DFT results

1. isolated neutral Cu–Ge diatomic system, head-on impact, CM-frame energies, lowest electronic state obtained: scalar-relativistic PBE0 (remark: not checked against measurements) distance of closest approach at 1000 eV 0.562 Å, distance of closest approach at 3000 eV 0.3924 Å
2. isolated neutral Ar–Ba diatomic system, head-on impact, CM-frame energies, lowest electronic state obtained: scalar-relativistic r2SCAN (remark: not checked against measurements) distance of closest approach at 1000 eV 0.599 Å, distance of closest approach at 3000 eV 0.4088 Å
3. isolated neutral Nb–W diatomic system, head-on impact, CM-frame energies, lowest electronic state obtained: scalar-relativistic CCSD(T) (remark: not checked against measurements; lacks spin-orbit coupling, which matters here) distance of closest approach at 1 eV 1.640 Å, distance of closest approach at 3 eV 1.598 Å, distance of closest approach at 10 eV 1.502 Å, distance of closest approach at 30 eV 1.356 Å, distance of closest approach at 100 eV 1.146 Å
4. isolated neutral N–P diatomic system, head-on impact, CM-frame energies, lowest electronic state obtained: scalar-relativistic ωB97M-V (remark: not checked against measurements) distance of closest approach at 1000 eV 0.3116 Å, distance of closest approach at 3000 eV 0.1813 Å
5. isolated neutral Tc–Pd diatomic system, head-on impact, CM-frame energies, lowest electronic state obtained: scalar-relativistic PBE0 (remark: not checked against measurements) distance of closest approach at 1000 eV 0.690 Å, distance of closest approach at 3000 eV 0.4909 Å
6. an isolated pair of neutral P and Rh atoms, lowest electronic state found, head-on collision, by centre-of-mass energy: scalar-relativistic CCSD(T) (remark: not checked against measurements) distance of closest approach at 1000 eV 0.538 Å, distance of closest approach at 3000 eV 0.3671 Å
7. isolated neutral Sc–Hf diatomic system, head-on impact, CM-frame energies, lowest electronic state obtained: scalar-relativistic PBE0 (remark: not checked against measurements) distance of closest approach at 300 eV 0.836 Å, distance of closest approach at 1000 eV 0.610 Å, distance of closest approach at 3000 eV 0.4359 Å
8. isolated neutral Se–Tl diatomic system, head-on impact, CM-frame energies, lowest electronic state obtained: scalar-relativistic r2SCAN (remark: not checked against measurements; lacks spin-orbit coupling, which matters here) distance of closest approach at 1 eV 1.912 Å, distance of closest approach at 3 eV 1.833 Å, distance of closest approach at 10 eV 1.666 Å, distance of closest approach at 30 eV 1.451 Å, distance of closest approach at 100 eV 1.184 Å
9. isolated neutral He–Cd diatomic system, head-on impact, CM-frame energies, lowest electronic state obtained: scalar-relativistic r2SCAN (remark: not checked against measurements) distance of closest approach at 1 eV 1.932 Å, distance of closest approach at 3 eV 1.548 Å, distance of closest approach at 10 eV 1.198 Å, distance of closest approach at 30 eV 0.924 Å, distance of closest approach at 100 eV 0.649 Å, distance of closest approach at 300 eV 0.4486 Å
10. an isolated pair of neutral Ne and Co atoms, lowest electronic state found, head-on collision, by centre-of-mass energy: scalar-relativistic Hartree-Fock (remark: not checked against measurements) distance of closest approach at 1 eV 2.079 Å, distance of closest approach at 3 eV 1.664 Å, distance of closest approach at 10 eV 1.348 Å, distance of closest approach at 30 eV 1.103 Å, distance of closest approach at 100 eV 0.831 Å, distance of closest approach at 300 eV 0.596 Å
11. isolated neutral Sn–Hf diatomic system, head-on impact, CM-frame energies, lowest electronic state obtained: scalar-relativistic ωB97M-V (remark: not checked against measurements) distance of closest approach at 300 eV 0.979 Å, distance of closest approach at 1000 eV 0.735 Å, distance of closest approach at 3000 eV 0.541 Å
12. an isolated pair of neutral Te and Os atoms, lowest electronic state found, head-on collision, by centre-of-mass energy: scalar-relativistic Hartree-Fock (remark: not checked against measurements) distance of closest approach at 300 eV 1.015 Å, distance of closest approach at 1000 eV 0.758 Å, distance of closest approach at 3000 eV 0.558 Å
13. isolated neutral C–Cr diatomic system, head-on impact, CM-frame energies, lowest electronic state obtained: scalar-relativistic LDA (remark: not checked against measurements) distance of closest approach at 1000 eV 0.3297 Å, distance of closest approach at 3000 eV 0.203 Å
14. isolated neutral Cr–Y diatomic system, head-on impact, CM-frame energies, lowest electronic state obtained: scalar-relativistic PBE0 (remark: not checked against measurements) distance of closest approach at 1 eV 1.871 Å, distance of closest approach at 3 eV 1.694 Å, distance of closest approach at 10 eV 1.486 Å, distance of closest approach at 30 eV 1.269 Å, distance of closest approach at 100 eV 1.021 Å, distance of closest approach at 300 eV 0.803 Å
15. isolated neutral Br–Sb diatomic system, head-on impact, CM-frame energies, lowest electronic state obtained: scalar-relativistic ωB97M-V (remark: not checked against measurements) distance of closest approach at 1000 eV 0.677 Å, distance of closest approach at 3000 eV 0.4764 Å
16. an isolated pair of neutral S and Ge atoms, lowest electronic state found, head-on collision, by centre-of-mass energy: scalar-relativistic MP2 (remark: not checked against measurements) distance of closest approach at 1 eV 1.533 Å, distance of closest approach at 3 eV 1.488 Å, distance of closest approach at 10 eV 1.378 Å, distance of closest approach at 30 eV 1.203 Å, distance of closest approach at 100 eV 0.942 Å, distance of closest approach at 300 eV 0.710 Å